Calculations on a regular Si-Si bond with added N near the interface of SiO₂ on Si(001) (0.2 Å from interface 2 on the amorphous SiO₂ side) with r²SCAN (remark: one site in one model; shallow levels aren't counted; the defect moves or rebonds away from this site) yield a stable charge state q for E_F = E_V (Si) of 1 e and a stable charge state with the Fermi level at the conduction band minimum of Si of 0.00 e.
Calculations on oxygen vacancy near the HfSiO₄/Si(001) interface (in amorphous HfSiO₄, 2.7 Å from interface 1 (HfSiO₄ on the top Si(001) surface), site bonded to 2 Hf and 1 Si) with TASK (remark: one site in one model; shallow levels aren't counted; includes a wider rearrangement of the stack; a lower structure may be missing) yield a stable charge state q for E_F = E_V (Si) of 2 e and a stable charge state with the Fermi level at the conduction band minimum of Si of 0.00 e.